Simulation summary

the reaction (CH3)2NNH2* + O* → CH3N(CH2)NH2* + OH* on Mo(110) precovered with 10.7 O per nm², 1.12 nm² cell
functional: harmonic transition-state theory on RPBE//rev-vdW-DF2
remark: the layer rearranges into a higher form than its reference, and a lower one may exist; the layer has a lower arrangement that the search missed; may be too fast, as any rise to the separated fragments isn't counted
200 °C forward rate constant per site at unit coverages, log10(k/s⁻¹): -12.2
300 °C forward rate constant per site at unit coverages, log10(k/s⁻¹): -7.9
400 °C forward rate constant per site at unit coverages, log10(k/s⁻¹): -4.8

Si3H8* → SiH3SiH2SiH2* + H* on TaSi2(10-12), Si-terminated, 7.9 CH3O nm⁻² precoverage, surface cell area 1.53 nm²
functional: harmonic transition-state theory on optB88-vdW//rev-vdW-DF2
remark: the same calculation in rev-vdW-DF2 missed its lab check on clean surfaces' barriers; the surface itself rearranges; the layer rearranges into a lower form than its reference; an adsorbed state may be short-lived; it may split as it lands; the layer has a lower arrangement that the search missed; counts from the reactant's rearranged layer; the top may be too high, as its layer is in a higher form than the reactant's; the search may have missed a lower arrangement of the layer; may include a further rebuilding of the surface; getting through the layer probably has a higher barrier
log10 of the rate constant of the forward reaction in s⁻¹ at 200 °C: -3.6
log10 of the rate constant of the forward reaction in s⁻¹ at 300 °C: -1.1
log10 of the rate constant of the forward reaction in s⁻¹ at 400 °C: 0.6

Br transfer from adsorbed SiBr4 to the Mo/Si-terminated tetragonal MoSi2(110) surface to give SiBr3* and Br*
functional: harmonic transition-state theory on optB88-vdW//rev-vdW-DF2
remark: the same calculation in rev-vdW-DF2 missed its lab check on barriers; the barrier may be too low, as DFT didn't follow the whole path
log10 of the rate constant of the forward reaction in s⁻¹ at 200 °C: 8.9
log10 of the rate constant of the forward reaction in s⁻¹ at 300 °C: 9.5
log10 of the rate constant of the forward reaction in s⁻¹ at 400 °C: 9.9
log10 of the reverse reaction rate per site in s⁻¹ at unit coverages and 300 °C: 4.2
log10 of the reactive sticking coefficient at 300 °C: 0.0

the reaction Hf(NH2)F* + H* → Hf(NH2)* + HF* on Hf/N-terminated HfN(100)
functional: harmonic transition-state theory on optB88-vdW//rev-vdW-DF2
remark: the same calculation in rev-vdW-DF2 missed its lab check on barriers; freeing the products takes more than this barrier; the path's real top is probably higher; only an estimate, as no saddle converged; a reactant or product has no intact minimum
200 °C forward rate constant per site at unit coverages, log10(k/s⁻¹): -20.5
300 °C forward rate constant per site at unit coverages, log10(k/s⁻¹): -14.4
400 °C forward rate constant per site at unit coverages, log10(k/s⁻¹): -10.1

the reaction cyclo[CCH2CHCHCCH2CHCH]* → cyclo[CCH2CHCHCCHCHCH]* + H* on Rh(100)
functional: harmonic transition-state theory on optB88-vdW//rev-vdW-DF2
remark: the same calculation in rev-vdW-DF2 missed its lab check on barriers
log10 of the rate constant of the forward reaction in s⁻¹ at 200 °C: 7.8
log10 of the rate constant of the forward reaction in s⁻¹ at 300 °C: 8.7
log10 of the rate constant of the forward reaction in s⁻¹ at 400 °C: 9.4
log10 of the reverse reaction rate per site in s⁻¹ at unit coverages and 300 °C: 6.9

the reaction SiH2OCH(CH3)2* → CH3CH(CH3)O* + SiH2* on Si/Ti-terminated Ti5Si3(0001)
functional: harmonic transition-state theory on optB88-vdW//rev-vdW-DF2
remark: the same calculation in rev-vdW-DF2 missed its lab check on barriers; the program warned about an electronic state; the barrier may be too low, as DFT didn't follow the whole path
log10 of the rate constant of the forward reaction in s⁻¹ at 200 °C: 8.2
log10 of the rate constant of the forward reaction in s⁻¹ at 300 °C: 9.1
log10 of the rate constant of the forward reaction in s⁻¹ at 400 °C: 9.7
log10 of the reverse reaction rate per site in s⁻¹ at unit coverages and 300 °C: 1.3

elementary step SiH2Cl2* → SiHCl2* + H* on δ-phase Ni2Si(100) in the b < a < c axis setting (Ni termination) with Si pre-adsorbed at 13.4 per nm², surface cell area 1.05 nm²
functional: harmonic transition-state theory on optB88-vdW//rev-vdW-DF2
remark: the same calculation in rev-vdW-DF2 missed its lab check on clean surfaces' barriers; the surface itself rearranges
log10 of the rate constant of the forward reaction in s⁻¹ at 200 °C: 5.4
log10 of the rate constant of the forward reaction in s⁻¹ at 300 °C: 6.6
log10 of the rate constant of the forward reaction in s⁻¹ at 400 °C: 7.4
log10 of the reverse reaction rate per site in s⁻¹ at unit coverages and 300 °C: -3.4
log10 of the reactive sticking coefficient at 300 °C: -4.9

the reaction Cu(hfac)(cod)* → Cu(hfac)* + cod* on Al-terminated θ-CuAl2(001) precovered with 13.7 H per nm², 1.83 nm² cell, cod: 1,5-cyclooctadiene, hfac: hexafluoroacetylacetonate
functional: harmonic transition-state theory on r2SCAN+rVV10//rev-vdW-DF2
remark: the same calculation in rev-vdW-DF2 missed its lab check on clean surfaces' barriers; the surface itself rearranges; the layer rearranges into a higher form than its reference, and a lower one may exist; an adsorbed state may be short-lived; it may split as it lands; the barrier may be too high, as the path starts above the reactants' lowest state; may include a further rebuilding of the surface; the path may rise further; only an estimate, as no saddle converged; may be too fast, as any rise to the separated fragments isn't counted; further bonds break past the saddle
log10 of the rate constant of the forward reaction in s⁻¹ at 200 °C: -1.2
log10 of the rate constant of the forward reaction in s⁻¹ at 300 °C: 1.2
log10 of the rate constant of the forward reaction in s⁻¹ at 400 °C: 3.0

the reaction RuF5* + Al* → RuF4* + AlF* on Al-terminated RuAl(100) precovered with 14.9 Al per nm², 1.07 nm² cell
functional: harmonic transition-state theory on r2SCAN+rVV10//rev-vdW-DF2
remark: the same calculation in rev-vdW-DF2 missed its lab check on clean surfaces' barriers; the surface itself rearranges; it may split as it lands; the layer is metastable; the barrier may be too low, as DFT didn't follow the whole path; may be too fast, as any rise to the separated fragments isn't counted; further bonds break past the saddle
200 °C forward rate constant per site at unit coverages, log10(k/s⁻¹): 6.7
300 °C forward rate constant per site at unit coverages, log10(k/s⁻¹): 7.9
400 °C forward rate constant per site at unit coverages, log10(k/s⁻¹): 8.8

dissociation of adsorbed NH3 to adsorbed NH2 and H on Ir(211) with 1.6 preadsorbed acetylacetonate ligands per nm², 1.82 nm² cell, acac: acetylacetonate
functional: harmonic transition-state theory on RPBE//rev-vdW-DF2
remark: the layer rearranges into a lower form than its reference; the layer has a lower arrangement that the search missed; counts from the reactant's rearranged layer; the search may have missed a lower arrangement of the layer
log10 of the rate constant of the forward reaction in s⁻¹ at 200 °C: 2.5
log10 of the rate constant of the forward reaction in s⁻¹ at 300 °C: 4.4
log10 of the rate constant of the forward reaction in s⁻¹ at 400 °C: 5.7

reaction Ru(dmpd)2* → Ru(CH3C(CH2)CHC(CH2)CH2)(dmpd)* + H* on Ru(10-15) precovered with 11.8 H per nm², 1.69 nm² cell, dmpd: 2,4-dimethylpentadienyl
functional: harmonic transition-state theory on optB88-vdW//rev-vdW-DF2
remark: the same calculation in rev-vdW-DF2 missed its lab check on clean surfaces' barriers; an adsorbed state may be short-lived; may be too fast, as any rise to the separated fragments isn't counted
log10 of the rate constant of the forward reaction in s⁻¹ at 200 °C: 5.1
log10 of the rate constant of the forward reaction in s⁻¹ at 300 °C: 6.4
log10 of the rate constant of the forward reaction in s⁻¹ at 400 °C: 7.4

the reaction NiCl2* → NiCl* + Cl* on Al/Ni-terminated NiAl(110) precovered with 7.5 Cl per nm², 0.94 nm² cell
functional: harmonic transition-state theory on rev-vdW-DF2
remark: this method missed its lab check on clean surfaces' barriers; an adsorbed state may be short-lived; the saddle has no imaginary mode on a rigid slab; the layer rearranges into a higher form than its reference, and a lower one may exist
log10 of the rate constant of the forward reaction in s⁻¹ at 200 °C: 9.6
log10 of the rate constant of the forward reaction in s⁻¹ at 300 °C: 10.2
log10 of the rate constant of the forward reaction in s⁻¹ at 400 °C: 10.6